With r2SCAN+rVV10, we obtain for LaAlO3 perovskite (C2/c film in (111) orientation, strained 0% along both in-plane directions) (remark: not checked against measurements; its symmetry isn't settled) a normalized projection of the VBM onto O atoms of 0.96, a CBM La fraction of 0.88 and a CBM O fraction of 0.12.
With rev-vdW-DF2//r2SCAN+rVV10, we obtain for the reaction O-H* + MoCl5 → O-MoCl4* + HCl at a full inhibitor layer of bis(dimethylamino)dimethylsilane (bound by SiMe2(NMe2)2 + H* → SiC4H12N* + C2H7N; 1.4 per nm²) on Cu2O(100) with 5.6 bridging OH per nm² (a model of copper's native oxide) (1.43 nm² cell) (remark: not checked against measurements; an unconfirmed saddle) a transition-state energy referenced to the reactants at infinite separation of -0.81 eV, a transition-state energy relative to the adsorbed state of 0.70 eV and a shift of the transition-state energy by the inhibitor, inhibited less uninhibited surface, each at its best site of 0.68 eV.
Calculations on wurtzite Zn0.67Mg0.33O:Sc with 4.17% cation-site substitution and 2.08% of cation sites vacant for charge compensation (σ = 0, single SQS configuration, Zn29Mg16Sc2O48) with r2SCAN (remark: not checked against measurements) yield a unit-cell parameter a of 3.277 angstrom and a lattice constant c of 5.096 angstrom.
Calculations on Mg-Zr co-doped h-BN-like AlN (16.7% Mg, 16.7% Zr of cation sites), constrained to be planar (σ = 0, single SQS configuration, Al32Mg8Zr8N48) with r2SCAN+rVV10 yield an effective CN of N of 4.5 and a mean bond length around N of 2.004 angstrom.
With r2SCAN ΔSCF on HSE06 geometries, we obtain for a Si atom (bonded to 1 H at 1.49 Å and 3 Si at 2.37 to 2.43 Å; 0.5 Å into the Si from the Si/SiO2 interface at the channel's upper face) in a stack of ZrO2/SiO2/Si(001) (remark: atoms' shifts narrowly missed their lab check; one small model of the interface; the frozen core made Si's shifts 12% too large in test molecules) a Si 2p core-level shift with respect to the mean binding energy in the silicon interior of 0.26 eV.
Calculations on ZrO2 in the tetragonal P42/nmc structure with Nb replacing 3.12% of the cations and N replacing 1.56% of the anions (σ = 0, single SQS configuration, Zr31NbO63N) with r2SCAN+rVV10 (remark: this method missed its lab check) yield a ΔE relative to the polar Pca2_1 phase of 24.7 meV per formula unit.
With HSE06, we obtain for Al_N in wurtzite aluminum nitride (P63mc) (charge +1, spin 3/2, about C3v symmetry, nucleus: Al with 4 Al at 2.37 to 2.39 Å, part of the defect and with the most spin) (remark: the isotropic part lacks core polarization) an a_iso(²⁷Al) of 62.7 MHz and a ²⁷Al anisotropic hyperfine constant b (A∥ = a + 2b) of -0.64 MHz.
Calculations on the gas-phase dissociative ionization e⁻ + Zn(allyl)Cl → Zn(allyl)⁺ + Cl + 2 e⁻ with PBE0-D3(BJ)//ωB97X-D3(BJ) (remark: not checked against measurements) yield a thermochemical onset at 0 K of 11.42 eV.
Calculations on an O atom (bonded to 5 Zn; to 4 Zn without the defect; 2.64 Å from the defect) at an O vacancy (charge 0; the missing O was bonded to 1 In and 3 Zn; nearest metals Zn at 1.7 Å, In at 1.9 Å, Zn at 1.9 Å, Zn at 2.2 Å and Zn at 3.0 Å) in amorphous indium-zinc oxide (1:3 In:Zn) with r2SCAN (remark: such values missed their lab check; a learned potential made the glass; it may ionize in a larger cell) yield a ¹⁷O quadrupolar coupling constant C_Q of -2.91 MHz and an asymmetry parameter η of the electric field gradient tensor of 0.85.
With ωB97X-D3(BJ), we obtain for the pre-reaction complex in the gas-phase reaction of MoCl5 with SiH(OSiH3)3 to give Mo(Si(OSiH3)3)Cl4 and HCl (doublet; second reactant: a molecular model of a hydride; surface modeled: silica) a d(Mo–Cl) for the bond broken by the reaction of 2.25 angstrom, a Mo-Cl Mayer bond order (bond broken by the reaction) of 1.18, a d(H–Si) for the bond broken by the reaction of 1.46 angstrom, a H-Si Mayer bond order (bond broken by the reaction) of 0.99, a distance between the Mo and Si atoms that become bonded in the reaction of 3.45 angstrom and a Mo–Si Mayer BO (bond made in the reaction) of 0.00.
With LAK on r2SCAN geometries, we obtain for a Zn atom (bonded to 4 O; 3.11 Å from the defect) at an O vacancy holding two H (charge +2; as one H on metal and a hydroxyl; the missing O was bonded to 2 In and 2 Zn; nearest metals Zn at 1.7 Å, Zn at 1.9 Å, In at 2.9 Å, In at 3.4 Å and Ga at 3.5 Å) in amorphous InGaZnO4 (cooled at 270 K/ps) (remark: such values missed their lab check; a learned potential made the glass; includes a lasting rearrangement of the glass) a ⁶⁷Zn quadrupolar coupling constant C_Q of 32.7 MHz.
With r2SCAN+rVV10, we obtain for NMe3 adsorbed on bare Ir(111) (non-dissociative adsorption, θ = 0.98 nm⁻²) a shortest bond from adsorbate N to surface Ir of 2.25 angstrom, a largest Δd(C-N) on adsorption of 0.032 angstrom and a largest Δd(C-H) on adsorption of -0.010 angstrom.